[DFT (r2SCAN)] ordered Mg0.5Zn1.5Pd (C2/c): absorption cross section per unit volume of a small sphere in water from 400 to 700 nm = 23 μm²/μm³, absorption cross section per unit volume of a small sphere in water from 700 to 1350 nm = 3.6 μm²/μm³
[DFT (r2SCAN)] SrPd5Ag7 (Imm2): absorption cross section per unit volume of a small sphere in water from 400 to 700 nm = 24 μm²/μm³, absorption cross section per unit volume of a small sphere in water from 700 to 1350 nm = 5.9 μm²/μm³
[DFT (r2SCAN)] Ni3Rh3Sc2 (Pmmm): absorption cross section per unit volume of a small sphere in water from 400 to 700 nm = 12 μm²/μm³, absorption cross section per unit volume of a small sphere in water from 700 to 1350 nm = 4.7 μm²/μm³
[DFT (r2SCAN)] InPdTe (F-43m): absorption cross section per unit volume of a small sphere in water from 400 to 700 nm = 10 μm²/μm³, absorption cross section per unit volume of a small sphere in water from 700 to 1350 nm = 7.9 μm²/μm³
[DFT (r2SCAN)] CaSi3Sr (Cmcm): absorption cross section per unit volume of a small sphere in water from 400 to 700 nm = 14 μm²/μm³, absorption cross section per unit volume of a small sphere in water from 700 to 1350 nm = 12 μm²/μm³
[DFT (r2SCAN)] Ge2In3Sr2 (C2/m): absorption cross section per unit volume of a small sphere in water from 400 to 700 nm = 17 μm²/μm³, absorption cross section per unit volume of a small sphere in water from 700 to 1350 nm = 4.7 μm²/μm³
[DFT (r2SCAN)] TeTiZr (Pnma): absorption cross section per unit volume of a small sphere in water from 400 to 700 nm = 15 μm²/μm³, absorption cross section per unit volume of a small sphere in water from 700 to 1350 nm = 5.0 μm²/μm³
[DFT (r2SCAN)] Co3Si7Sr (R-3c): absorption cross section per unit volume of a small sphere in water from 400 to 700 nm = 8.3 μm²/μm³, absorption cross section per unit volume of a small sphere in water from 700 to 1350 nm = 3.1 μm²/μm³
[DFT (r2SCAN)] SrIr2Zn (R-3m): absorption cross section per unit volume of a small sphere in water from 400 to 700 nm = 19 μm²/μm³, absorption cross section per unit volume of a small sphere in water from 700 to 1350 nm = 4.5 μm²/μm³
[DFT (r2SCAN)] CuGa4La2Pd3 (P-4m2): absorption cross section per unit volume of a small sphere in water from 400 to 700 nm = 29 μm²/μm³, absorption cross section per unit volume of a small sphere in water from 700 to 1350 nm = 4.8 μm²/μm³
[DFT (r2SCAN)] PtRhSb (F-43m): absorption cross section per unit volume of a small sphere in water from 400 to 700 nm = 19 μm²/μm³, absorption cross section per unit volume of a small sphere in water from 700 to 1350 nm = 5.8 μm²/μm³
[DFT (r2SCAN)] Y2MgIn3 (Fmmm): absorption cross section per unit volume of a small sphere in water from 400 to 700 nm = 13 μm²/μm³, absorption cross section per unit volume of a small sphere in water from 700 to 1350 nm = 5.2 μm²/μm³